First-principles data

Σ7 (321)[-111] symmetric tilt grain boundary in bcc Mo, loaded normal to the GB at 0 K, lateral dimensions fixed, 30-site bicrystal, minimum width 2.7 Å, GB spacing 13 Å, 450 eV cutoff, strain relative to the clean bicrystal length, tension positive
functional: RPBE
tensile stress at 12% strain: 17.1 GPa

interstitial O at the Σ7 (321)[-111] symmetric tilt grain boundary in bcc W, one O atom per 0.38 nm² of boundary, pulled along its normal at 0 K with the lateral lattice held, 60-site bicrystal 5.5 Å across at its narrowest with boundaries 13 Å apart, strain counted from the clean bicrystal's length, tension positive
functional: RPBE
remark: not fully relaxed
tensile stress at 12% strain: 15.0 GPa

Σ5 (210)[001] symmetric tilt grain boundary in fcc Cu, loaded normal to the GB at 0 K, lateral dimensions fixed, 30-site bicrystal, minimum width 3.6 Å, GB spacing 12 Å, 520 eV cutoff, strain relative to the clean bicrystal length, tension positive
functional: r2SCAN
tensile stress at 18% strain: 19.5 GPa